First-principles data

At the SevenNet-l3i5 (machine-learned potential) level, HfPdCu (I4mm) ((110)-plane biaxial strain: -1.5%) shows an atomic volume of 15.7 Å³ per atom.
At the PBEsol level, ilmenite CdSnO₃ (R3̄) (-1.2% [11̄00] uniaxial strain) shows an atomic volume of 12.9 Å³ per atom.
At the HISS level, Nb₄W₂PtCu (R3̄m) shows an atomic volume of 16.3 Å³ per atom.
According to MACE-MPA-0 (machine-learned potential), La₂Ni₂Au₃ (C2/m) has an atomic volume of 20.5 Å³ per atom.
At the rigid-ion Morse (force field) level, Ba₂ZrGeO₆ (I4/mmm) shows an atomic volume of 13.2 Å³ per atom.
At the PET-OMat-S (machine-learned potential) level, Pb6Si3C (I-4m2) shows an atomic volume of 28.8 Å³ per atom.
According to MACE-MPA-0 (machine-learned potential), Ru₃Ni₂Co₂ (R3̄m) has an atomic volume of 12.4 Å³ per atom.
According to PBEsol, InGaAl6P8 (Cm) has an atomic volume of 21.0 Å³ per atom.
According to r2SCAN, BaVCoP2 (I-4m2) (at 6 GPa) has an atomic volume of 18.1 Å³ per atom.
According to PET-OMat-S (machine-learned potential), AgGaSnSe₄ (Imma) has an atomic volume of 25.3 Å³ per atom.
At the SevenNet-0 (machine-learned potential) level, Ti₂Ta₂Nb₂C₃ (C2/m) ((001)-plane biaxial strain: +0.75%) shows an atomic volume of 14.0 Å³ per atom.
At the rev-vdW-DF2 level, GePbC₂ (P3m1) (at a pressure of 2 GPa) shows an atomic volume of 15.1 Å³ per atom.